First-principles data

r²SCAN run on Ca3Si (#62) finished: reflectivity at 450 nm = 48 %, reflectivity at 550 nm = 55 %, reflectivity at 633 nm = 55 %, reflectivity at 650 nm = 55 %